Simulation summary

## PrEuPd4 (F-43m), (211) face
r2SCAN results
surface energy γ: 1.27 J/m²